Simulation summary

Crystal; Space group; Case; Method; Remark; Result
an extra Rh atom in amorphous SiO2 of ordinary density, built by bond switching; -; charge 0, mean over cells' lowest sites; r²SCAN+rVV10 on r²SCAN geometries; "not checked against measurements; the glass is a bond-switching model"; "solution energy relative to bulk Rh 3.79 eV; E_sol (ref. free Rh atom) -2.00 eV"
cubic trimolybdenum silicide (Mo3Si); Pm-3n; substitutional Re impurity at the Mo site (ReMo); PBEsol on r²SCAN geometries; not checked against measurements; solution energy of Re relative to bulk Re and bulk Mo 0.48 eV
hexagonal tantalum(III) nitride (TaN); P-62m; substitutional Zn impurity at the Ta site (ZnTa), the lowest of the inequivalent sites, rich limits set by the pure elements or spontaneous vacancies, ignoring other compounds; RPBE on r²SCAN geometries; "not checked against measurements; may not be converged with the cell's size"; "solution energy of Zn under Ta-rich conditions, relative to bulk Zn 2.91 eV; solution energy of Zn under N-rich conditions, relative to bulk Zn 0.94 eV"
tetragonal tungsten silicide (WSi2); I4/mmm; vanadium interstitial; RPBE on r²SCAN geometries; "not checked against measurements; may not be converged with the cell's size"; solution energy of V relative to bulk V 6.21 eV
one Sc atom dissolved in the fluorosilicate dielectric (SiOF) with 7% F; -; charge +1, Fermi level at mid-gap, mean over cells' lowest sites; DD-PBE0 on r²SCAN geometries; "not checked against measurements; the glass is a bond-switching model"; E_sol (ref. free Sc atom) -4.66 eV
added Mn atom in a-Al2O3; -; charge 0, mean over cells' lowest sites; DD-PBE0 on r²SCAN geometries; "not checked against measurements; a learned potential made the glass; an electronic state is unsure; this method may prefer other sites"; E_sol (ref. free Mn atom) -0.07 eV
VN; P-6m2; Ta on V's site, rich limits set by the pure elements or spontaneous vacancies, ignoring other compounds; optB86b-vdW on r²SCAN geometries; not checked against measurements; "solution energy of Ta under V-rich conditions, relative to bulk Ta 0.51 eV; solution energy of Ta under N-rich conditions, relative to bulk Ta -2.22 eV"
hexagonal tungsten monocarbide (WC); P-6m2; substitutional K impurity at the W site (KW); PBEsol on r²SCAN geometries; "not checked against measurements; may not be converged with the cell's size"; solution energy of K relative to bulk K and bulk W 11.03 eV
orthorhombic dinickel silicide (Ni2Si); Pnma; Cr interstitial (Cr_i); RPBE on r²SCAN geometries; "not checked against measurements; it pushes an atom of Ni off its site"; solution energy of Cr relative to bulk Cr 3.41 eV
tetragonal N2TaTi; I41/amd; Re interstitial (Re_i), an ordered alloy; r2SCAN; not checked against measurements; solution energy of Re relative to bulk Re 8.64 eV
extra Sn atom in porous organosilicate dielectric (SiCOH) with 2 CH3 : 3 Si; -; charge +1, Fermi level at mid-gap, mean over cells' lowest sites; DD-PBE0 on r²SCAN geometries; "not checked against measurements; the glass is a bond-switching model"; E_sol (ref. free Sn atom) -1.28 eV
added Ni atom in a-ZrO2; -; charge +3, Fermi level at mid-gap, mean over cells' lowest sites; r²SCAN+rVV10 on r²SCAN geometries; "not checked against measurements; a learned potential made the glass"; "solution energy relative to bulk Ni 1.22 eV; E_sol (ref. free Ni atom) -3.63 eV"